Simulation summary

With r2SCAN+rVV10, we obtain for a C atom (in C3H7ClSi; bonded to 3 H and C) of the adsorbed product of the step O-Si(nPr)Cl2* + H → O-Si(nPr)Cl* + HCl (earlier: Si(nPr)Cl3 binds at O-H and loses Cl as HCl) on SiO$_2$(101) (α-cristobalite, single SiOH: 4.9 nm⁻²) (coverage 0.61 per nm²) (remark: the product may have lower forms) a carbon–hydrogen bond length of 1.09 Å, a C–C bond length of 1.52 Å and a vertical distance above the highest heavy atom of the adsorbate-free surface of 1.9 Å.